Calculated properties

r²SCAN run on LiTi2VN4 (I-4m2) finished: volume = 8.9 A^3/atom
r2SCAN+rVV10 run on tetragonal MgZnSnSiAs4 (I-4) finished: incompressibility = 65 GPa